Simulation summary

## monoclinic ZrO2 [P21/c], Ca on Zr's site next to Ta on Zr's site, charge -2, spin 1/2, about C1 symmetry, nucleus: Zr with 7 O at 2.06 to 2.27 Å, 3.43 Å from the atom with the most spin
PBEsol on HSE06 geometries results
remark: not checked against measurements
⁹¹Zr quadrupole coupling constant CQ: -22.4 MHz